Formula & Space group & Method & Atomic volume [Å³/atom] \\
\hline
Pd2Sn & Pnma & DFT (r2SCAN) & 16.8 \\